First-principles data

a-HfO₂ with OH coverage of 6.7 nm⁻², surface Hf atom (bonded to 6 O, and to Br of the adsorbate; 3.1 Å below the adsorbate-free surface's top heavy atom) beside reacted SiBr4 (split into Br3Si (on O) and Br (on Hf)), coverage 0.84 × 10¹⁴ cm⁻² / r²SCAN ΔSCF on r²SCAN+rVV10 geometries (remark: its lab check passed, but had no case like this; one small patch, and a learned potential made the glass; other products may be lower; less sure for a transition metal in a compound) / Hf 4f7/2 CLS relative to the substrate component: 0.54 eV / initial-state component of the Hf 4f7/2 binding energy shift with respect to the substrate line: 0.57 eV / relaxation contribution to the Hf 4f7/2 chemical shift with respect to the substrate peak: -0.03 eV